Calculated properties

Within RPBE//r2SCAN+rVV10, the ligand transfer F* + In(CH3)3 → CH3* + InF(CH3)2, which hands CH3 to a top Si atom (originally bonded to 3 O and 1 F) on α-cristobalite SiO2(101) with 4.9 F per nm² (1.63 nm² cell) (remark: not checked against measurements) is found to have a pre-reaction adsorption energy, negative for a bound state of 0.27 eV, a ΔEr from isolated reactants to desorbed products of 0.01 eV, a ΔE from separated reactants to adsorbed products, prior to desorption of 0.09 eV and an energy to desorb the gaseous product of -0.07 eV.
The reaction SiH4(g) → SiH3* + H* (dissociative adsorption) at neighbouring atoms of two dimers in one row (bare Si and bare Si) on clean Si(001)-2×1 (2.36 nm² cell) was studied in RPBE//r2SCAN+rVV10 (remark: not checked against measurements), where its adsorption energy prior to reaction, negative for binding equals 0.16 eV.
Within RPBE//r2SCAN+rVV10, the etch step (*Ge)2(*SiH)GeH + H2O(g) → (*Ge)2GeH(OH) + *SiH2 (H2O breaking the Ge-Si dimer bond) on Si0.5Ge0.5(100)-(2×1), with one H on each dimer atom (1.22 nm² cell) (remark: not checked against measurements; one random arrangement of the alloy) is found to have a pre-reaction adsorption energy, negative for a bound state of 0.10 eV and a reaction energy from the separated reactants to the product of 0.32 eV.
Within rev-vdW-DF2//r2SCAN+rVV10, the etch step CH3Cl(g) → CH3 (on 1 N) + Cl (on 1 Si) (CH3Cl breaking its C-Cl bond) on adsorbate-free β-Si₃N₄(0001) (1.50 nm² surface cell) (remark: not checked against measurements; the surface is metastable, as it has a lower form) is found to have a pre-reaction adsorption energy, negative for a bound state of -1.01 eV and a reaction energy from the separated reactants to the product of -2.54 eV.
Within HSE06-D3(BJ)//r2SCAN+rVV10, the etch step (*Ge)2GeF2 + HF(g) → (*Ge)GeF3 + *GeH (HF breaking the Ge-Ge back bond; once the site has reacted with 1 F2) on Ge(100)-(2×1), with one F on each dimer atom (1.28 nm² cell) (remark: not checked against measurements) is found to have a pre-reaction adsorption energy (negative = favorable) of -0.44 eV and a reaction energy from separated reactants to product of 0.17 eV.
Within HSE06-D3(BJ)//r2SCAN+rVV10, the reaction O-H* + AlMe2(OiPr) → O-AlMe(OiPr)* + CH4 (first ligand exchange) on amorphous HfO₂ with 6.7 OH/nm² (1.19 nm² surface cell) (remark: not checked against measurements; one patch of a glass that a learned potential made) is found to have an adsorption energy prior to reaction, negative for binding of -2.67 eV, a reaction energy after desorption of the gaseous product, relative to the separated reactants of -3.22 eV, a ΔE_rxn from the separated reactants to the separated products, at the most favourable site found of -3.90 eV, an energy of the adsorbed products relative to the separated reactants, before desorption of -3.53 eV and a desorption energy of the volatile product of 0.31 eV.